crystal, symmetry, functional, density [g/cm³], mean distance to the nearest neighbour [Å], lattice constant a [Å], lattice constant c [Å], mean distance from the Se site to its first shell of neighbours [Å]
GeBiSbSe4, I-4m2, DFT (PBEsol), 6.496, 2.803, 5.703, 11.30, 2.848